DFT results

Compound	Space group	System	Theory	Remark	Result
Zr4Sc21KAs20Te10	C2/m, no. 12	-	DFT (r2SCAN)	-	share of the equilibrium shape on its main form of face 81 %; flatness of the equilibrium shape 7.43; elongation of the equilibrium shape 1.36; sphericity of the equilibrium shape 0.46
Ga9Ba11C60	Cm, no. 8	-	r²SCAN+rVV10	-	share of the equilibrium shape on its main form of face 83 %; mean surface energy of the equilibrium shape 0.59 J/m²
AlZn2	P-3m1, no. 164	face: (0 0 1)	r²SCAN+rVV10	58% if the elements aren't told apart	share of the equilibrium shape on its main form of face 38 %
Zr4Sc2GeSe12	C2/m, no. 12	-	DFT (r2SCAN)	-	share of the equilibrium shape on its main form of face 80 %; flatness of the equilibrium shape 7.04; elongation of the equilibrium shape 1.18; formation energy of a 5 nm particle -1.450 eV per atom
Sc3Sb2Se	Immm	-	r²SCAN+rVV10	100% if the elements aren't told apart	share of the equilibrium shape on its main form of face 67 %
Zr2ScN3	Immm, no. 71	-	DFT (r2SCAN)	100% if the elements aren't told apart	share of the equilibrium shape on its main form of face 67 %
TiAl2LiNaSi3O12	P21, no. 4	-	DFT (r2SCAN)	-	share of the equilibrium shape on its main form of face 76 %
Nb2TiZrN5	Cm, no. 8	-	DFT (r2SCAN)	49% if the elements aren't told apart	share of the equilibrium shape on its main form of face 36 %